Calculated properties

ZB InAs, uniaxial [111] strain of +1.5% by GFN1-xTB (tight binding) => softest optical mode frequency at q = 0 (negative if unstable) 225.1 1/cm